Computed values

compound & symmetry & system & theory & remark & result \\
\hline
AlBAs2 & R3m & (11-20) surface, 5.5 Å film & optB88-vdW & doubtful: it includes the strain energy of another functional's geometry & γ$_{surf}$ 0.85 J m-2 \\
Sc2Au3Ag & P4mm & (110) surface, 12.4 Å film & DFT (PBEsol) & - & γ$_{surf}$ 1.26 J m-2 \\
PdTa$_{5}$(101) surface & #123 & slab thickness = 12.4 Å & DFT (r2SCAN) & - & E$_{vac}$ − E$_{F}$ 3.66 eV \\
Ca$_{2}$N$_{2}$I(010) surface & #15 & slab thickness = 8.1 Å & optPBE-vdW & - & IP 3.29 eV \\
CrKO$_{2}$(11$\bar{2}$0) surface & #194 & slab thickness = 6.1 Å & r²SCAN+rVV10 & not the ground state & IP 1.84 eV \\
Al$_{2}$Ag$_{2}$La & #139 & - & DFT (PBEsol) & - & frequency of the lowest Γ-point optical mode (negative values denote imaginary frequencies) 58.60 cm⁻¹ \\
PtAg2Cu3 & R3m & (11-20) surface, 8.1 Å film & DFT (PBEsol) & - & DOS within ~0.2 eV of E$_{F}$ 0.442 states/eV per atom \\
Ni$_{2}$ZrSi$_{2}$ & #139 & substitutional Co on the Si site, 1 of 10 replaced & hybrid DFT (HSE06) & - & substitution energy E$_{sub}$ 3.26 eV \\
PtTe & #166 & substitutional Sn on the Pt site, 1 of 14 replaced & PET-OMAD-S (machine-learned potential) & doubtful: it includes the strain energy of another functional's geometry & substitution energy E$_{sub}$ 0.21 eV \\
CoFeTi$_{6}$ & #12 & - & DFT (r2SCAN) & - & average distance from Co to its 8 nearest neighbors 2.597 Å \\
AlIn$_{2}$P$_{3}$ & #156 & substitutional Cd on the In site (site 3 of 4), 1 of 16 replaced & DFT (PBEsol) & doubtful: the moment doesn't fit the electron count, so bands are partly filled on this k-mesh & total spin magnetic moment of the cell 0.555 μ_B; maximum site-projected spin moment 0.066 μ_B \\
BiScCa$_{2}$O$_{6}$(010) surface & #14 & slab thickness = 11.5 Å & DFT (PBEsol) & - & γ$_{surf}$ 1.23 J m-2 \\